DFT results

compound & space group & system & method & remark & result \\
\hline
reaction Rh(acac)(cod)* → Rh(cyclo[CH2CH2CHCHCH2CHCHCH])(acac)* + H* on Rh(111) precovered with 5.7 NH per nm² & - & 1.57 nm² cell, acac: acetylacetonate, cod: 1,5-cyclooctadiene & rev-vdW-DF2 & this method missed its lab check on clean surfaces' barriers & activation barrier from the adsorbed reactant 1.59 eV; energy of the transition state relative to the gas-phase reactant 0.30 eV \\
reaction Pt(CH2CHCH2)2(g) + SiH4(g) → PtSi(s) + 2 CH3CHCH2(g) + H2(g) & - & - & ωB97M-V with measured sublimation enthalpies and rev-vdW-DF2's formation energy of the solid & this method missed its lab check & reaction enthalpy at 298 K -3.78 eV \\
WC & P$\bar{6}$m2, no. 187 & Mg hopping between interstitial positions & r²SCAN & - & Bader charge of Mg (at the transition state) 1.48 e; magnetic moment of Mg (at the transition state) 0.0 μB; relaxation volume (at the transition state) 14.7 Å³; shortest Mg-C distance (at the transition state) 1.97 Å; shortest Mg-W distance (at the transition state) 2.24 Å \\
free-standing (110) slab of monoclinic (P21/c) Hf$_{0.5}$Zr$_{0.5}$O$_2$ with 8 cation layers & - & ordered in alternate Hf and Zr planes, 2×1 simulation cell, zero adsorbate coverage & one-shot HSE06 on r²SCAN+rVV10 orbitals and geometries & not checked against measurements; the k-mesh can miss a band edge & ionisation energy (face with the higher vacuum level) 6.72 eV; ionisation energy (face with the lower vacuum level) 6.67 eV; electron affinity (face with the higher vacuum level) 1.49 eV; electron affinity (face with the lower vacuum level) 1.44 eV; calculated band gap (counting any surface states) 5.23 eV \\